DFT results

Q: What does optB88-vdW give for a hexagonal In3AuCa3Ge2(10-10) slab (P-62m) (d_slab = 6.3 Å) (remark: doubtful: it includes the strain energy of another functional's geometry)?
A: The surface energy is 0.92 J m⁻².

Task: estimate the r²SCAN result for an orthorhombic CrLaSe3(0 1 0) slab (Pnma) (d_slab = 7.9 Å) (remark: doubtful: it includes the strain energy of another functional's geometry).
Answer: surface energy 0.79 J m⁻²

Task: estimate the PBEsol result for a monoclinic ZrSc5N6(0 1 0) slab (C2/m) (d_slab = 4.8 Å).
Answer: surface energy 3.11 J m⁻²

Q: What does PBEsol give for a rhombohedral Si4C(11-20) slab (R-3m) (d_slab = 7.0 Å)?
A: The surface energy is 1.05 J m⁻².

Task: estimate the r²SCAN result for a tetragonal AlMnSi(1 0 0) slab (P4/nmm) (d_slab = 9.5 Å) (remark: doubtful: it includes the strain energy of another functional's geometry).
Answer: surface energy 1.73 J m⁻²

Task: estimate the HSE06 result for a rhombohedral GeSi3C(11-20) slab (R-3m) (d_slab = 5.4 Å) (remark: doubtful: it includes the strain energy of another functional's geometry).
Answer: surface energy 1.09 J m⁻²

Q: What does PBEsol give for a μ-Fe6Nb7(10-11) slab (d_slab = 8.4 Å)?
A: The surface energy is 3.08 J m⁻².

Task: estimate the r²SCAN result for a tetragonal YBa2O3F(1 0 0) slab (P4/nmm) (d_slab = 6.5 Å).
Answer: surface energy 0.76 J m⁻²

Q: What does LDA give for a tetragonal Ga2Ni2Ca(1 0 0) slab (I4/mmm) (d_slab = 6.1 Å) (remark: doubtful: it includes the strain energy of another functional's geometry)?
A: The surface energy is 1.35 J m⁻².

Task: estimate the SCAN+rVV10 result for a rhombohedral ordered In0.25Al0.75As0.75Sb0.25(11-20) slab (R3m) (d_slab = 4.2 Å) (remark: doubtful: it includes the strain energy of another functional's geometry).
Answer: surface energy 0.63 J m⁻²

Q: What does SevenNet-0 (machine-learned potential) give for a trigonal Al6CuNiPt2(11-20) slab (P3m1) (d_slab = 4.1 Å)?
A: The surface energy is 1.18 J m⁻².

Task: estimate the LDA (VWN) result for a rhombohedral Ti2CSb(11-20) slab (R-3m) (d_slab = 4.8 Å) (remark: doubtful: it includes the strain energy of another functional's geometry).
Answer: surface energy 2.19 J m⁻²

Q: What does HSE06 give for the (100) surface of Cu8Al3 (C2/m) (4.0 Å film) (remark: doubtful: it includes the strain energy of another functional's geometry)?
A: The surface energy is 1.67 J m⁻².

Q: What does LDA give for an orthorhombic ordered Sn0.5Ge0.5S0.5Se0.5(1 0 0) slab (Pmmn) (d_slab = 8.0 Å) (remark: doubtful: it includes the strain energy of another functional's geometry)?
A: The surface energy is 0.47 J m⁻².

Task: estimate the LDA result for a hexagonal Zn3PtSc3Si2(10-10) slab (P-62m) (d_slab = 22.5 Å) (remark: doubtful: it includes the strain energy of another functional's geometry).
Answer: surface energy 1.94 J m⁻²

Task: estimate the PBEsol result for the (001) surface of TaNb2Ge6 (C222) (13.5 Å film).
Answer: surface energy 1.97 J m⁻²

Task: estimate the PBEsol result for an orthorhombic LaSO(1 1 0) slab (Cmce) (d_slab = 8.0 Å).
Answer: surface energy 0.97 J m⁻²

Task: estimate the PET-OMAD-S (machine-learned potential) result for a hexagonal AlGa2Zr6(10-10) slab (P-62m) (d_slab = 6.5 Å).
Answer: surface energy 1.76 J m⁻²

Q: What does HSE12s give for a tetragonal AuPt(1 0 1) slab (P4/nmm) (d_slab = 10.6 Å) (remark: doubtful: it includes the strain energy of another functional's geometry)?
A: The surface energy is 1.27 J m⁻².

Q: What does HSE12 give for a rhombohedral Ga2Fe3(11-20) slab (R-3m) (d_slab = 6.1 Å) (remark: doubtful: it includes the strain energy of another functional's geometry)?
A: The surface energy is 1.28 J m⁻².

Task: estimate the HISS result for the (110) surface of YMn4Si2 (Cmmm) (14.7 Å film) (remark: doubtful: it includes the strain energy of another functional's geometry).
Answer: surface energy 2.56 J m⁻²

Task: estimate the HSE06 result for a monoclinic NbVO4(0 1 0) slab (C2/c) (d_slab = 10.0 Å).
Answer: surface energy 0.06 J m⁻²

Task: estimate the MEAM (force field) result for a tetragonal CuAg4(1 0 0) slab (P4/nmm) (d_slab = 8.6 Å).
Answer: surface energy 0.97 J m⁻²

Q: What does PET-OMat-S (machine-learned potential) give for a tetragonal Ni2CeSi2(1 0 0) slab (I4/mmm) (d_slab = 4.0 Å)?
A: The surface energy is 1.45 J m⁻².